Calculations on [PbF3]⁻ dissolved in water (TPY-3 geometry, singlet spin state) with B3LYP-D4/C-PCM with 12 explicit outer waters yield an average first-shell Pb–F distance of 2.266 angstrom, a number of H-bonds donated to outer-shell waters of 0.00 and a number of H-bonds accepted from outer-shell waters of 6.